compound & space group & case & theory & remark & result \\
\hline
calcium aluminum cobalt oxide (Ca2AlCoO5) & P1 & - & HSEsol & not the ground state & largest single-site spin moment (m_max) 2.942 Bohr magnetons \\
Ag5PdSn2 intermetallic & I4/mmm & - & DFT (r2SCAN) & - & density of states within about 0.4 eV of the Fermi energy 0.334 states/eV per atom; highest zone-center phonon frequency of the computed cell 161.7 1/cm \\
MgY4Ga3 intermetallic & P4/mmm & - & PET-OMat-S (machine-learned potential) & - & E_form -0.5 eV atom⁻¹ \\
K3NaH2O2Cl2 & Pm & - & MACE-MPA-0 (machine-learned potential) & - & Hill-averaged shear modulus G_H 7.37 GPa; Young's modulus (Voigt–Reuss–Hill average) 19.45 GPa; highest zone-center phonon frequency of the computed cell 3655 1/cm; mixing energy relative to K2HOCl and Na2HOCl in the P21/m structure 10.74 meV/atom; Poisson's ratio (Hill) 0.320; polycrystalline longitudinal elastic wave velocity v_l 3.771 km/s \\
Pb3Zn3Te5Se & Cm & - & rVV10 & - & E_form -0.3 eV atom⁻¹ \\
strontium hafnium nitride (SrHfN2) & P4/nmm & - & MGGAC & - & calculated band-gap energy 2.2 eV \\
Pd8SnGe & C2/m & - & DFT (r2SCAN) & - & a-axis length 8.219 Å; lattice parameter b 7.962 Å; unit-cell edge length c 5.480 Å; ρ_calc 10.40 g/cm³; average nearest-neighbor distance 2.513 Å; β (conventional cell) 111.8 ° \\
Ta4CN & P-3m1 & - & DFT-PBEsol & - & B_0 281 GPa \\
Sn3Ge8Pb & P3m1 & - & DFT (r2SCAN) & - & wavenumber of the lowest-lying optical phonon at the Brillouin zone centre (negative if imaginary) 27.29 1/cm \\
PoTeSe4 & P2/m & shear strain of +5.4% between the [100] and [010] directions & optB88-vdW & - & strain energy 6.462 meV/atom; tangential stress 1.312 GPa \\
NbTi2C2N & P3m1 & on the lattice of HfTi2C2N & DFT-PBEsol & - & electrical resistivity at 300 K 32 μΩ cm \\
KNO3-III & - & (10-10) biaxial strain, ε = -0.5% & DFT-PBEsol & - & effective mass of electrons 2.62 m_0 \\